First-principles data

formula	space group	system	functional	result	expt.
In2TaSe2	R3m	-	r²SCAN+rVV10	density 7.89 g/cm³; energy above competing phases 9 meV/atom; cohesive energy 4.40 eV/atom; states at Fermi level 0.31 per eV per atom	-
Hf-V-Ru compound HfVRu2	P4/mmm, #123	-	PBE	density 11.65 g/cm³; energy above competing phases 81 meV/atom; cohesive energy 6.74 eV/atom; states at Fermi level 1.15 per eV per atom	-
La2O(IO3)(IO4)	Pca21	-	r²SCAN+D4	density 5.90 g/cm³; energy above competing phases 39 meV/atom	-
Zr-Sn compound Zr7Sn	I4/mmm, #139	-	LDA	density 7.35 g/cm³; states at Fermi level 1.43 per eV per atom	-
Zr5AlSb2	I4/mcm	-	r²SCAN+rVV10	density 7.05 g/cm³; energy above competing phases -47 meV/atom; cohesive energy 5.68 eV/atom; states at Fermi level 0.52 per eV per atom	-
gold thorium nitride (AuThN)	P4/nmm, #129	-	r2SCAN	density 12.07 g/cm³; cohesive energy 6.14 eV/atom; states at Fermi level 0.034 per eV per atom	-
BaSrSb2O6	R3, #146	-	r2SCAN	density 6.31 g/cm³; energy above competing phases 125 meV/atom; cohesive energy 4.78 eV/atom	-
thallium zinc selenide (Tl2ZnSe2)	P-4m2, #115	-	r²SCAN+rVV10	density 7.89 g/cm³; energy above competing phases 68 meV/atom; cohesive energy 2.88 eV/atom	-
BaMnSbF	P4/nmm, #129	-	r2SCAN	density 5.60 g/cm³; energy above competing phases -51 meV/atom; cohesive energy 4.26 eV/atom	-
Tl2Ge2Se5	C2/c, #15	-	r²SCAN+rVV10	density 6.06 g/cm³; energy above competing phases -15 meV/atom; cohesive energy 3.33 eV/atom	density = 6 g/cm³ (Tl4Ge4S10 type, X-ray density, X-ray diffraction)
Li7Ge2	P-3m1	-	PBEsol	density 2.42 g/cm³; states at Fermi level 0.23 per eV per atom	Li7Ge2 (Cmmm): density = 2.25 g/cm³
Hf2N2S	P63/mmc	-	r2SCAN	density 9.75 g/cm³; energy above competing phases -143 meV/atom; cohesive energy 7.05 eV/atom	-
Ca-Pt-Cd compound CaPtCd	Pnma, #62	-	r2SCAN	density 8.71 g/cm³; energy above competing phases -19 meV/atom; cohesive energy 3.74 eV/atom; states at Fermi level 0.34 per eV per atom	-
SrAlGe	P-6m2	-	r2SCAN	density 4.07 g/cm³; energy above competing phases -2 meV/atom; cohesive energy 3.65 eV/atom; states at Fermi level 0.39 per eV per atom	-
MgHg(SCN)4	P-1, #2	-	r2SCAN	density 2.85 g/cm³; cohesive energy 4.57 eV/atom	-
Hf2CN	R-3m, #166	-	PBEsol	density 13.43 g/cm³; states at Fermi level 0.23 per eV per atom	-
ilmenite-type calcium tin oxide	-	-	r2SCAN	density 5.14 g/cm³; energy above competing phases 12 meV/atom; cohesive energy 5.23 eV/atom	CaSnO3 (perovskite type, Pnma): density = 5.572 g/cm³ (X-ray cell volume)
SrTa4O11	P6322	-	r²SCAN+rVV10	density 7.87 g/cm³; energy above competing phases -11 meV/atom; cohesive energy 7.43 eV/atom	-
lithium copper hydride (Li4CuH3)	R-3m, #166	-	vdW-DF3-opt2	density 2.19 g/cm³; energy above competing phases 41 meV/atom; states at Fermi level 0.10 per eV per atom	-
NaScRhH6	F-43m	-	r2SCAN	density 3.77 g/cm³; energy above competing phases 41 meV/atom; cohesive energy 3.16 eV/atom; states at Fermi level 0.19 per eV per atom	-
Zn2SnGeN4	Pmn21	-	r2SCAN	density 6.36 g/cm³; energy above competing phases 11 meV/atom; cohesive energy 3.86 eV/atom	-
potassium gold chloride (KAuCl3)	C2/m, #12	-	r²SCAN+rVV10	density 4.18 g/cm³; energy above competing phases 10 meV/atom; cohesive energy 2.96 eV/atom	-
Mg-Hg-Al compound Mg2Hg2Al	P3, #143	spin polarisation off	r2SCAN	density 7.87 g/cm³; cohesive energy 1.72 eV/atom; states at Fermi level 0.33 per eV per atom	-
V-Mo-Rh compound VMo10Rh	Immm, #71	spin polarisation off	r2SCAN	density 10.07 g/cm³; cohesive energy 5.53 eV/atom; states at Fermi level 0.727 per eV per atom	-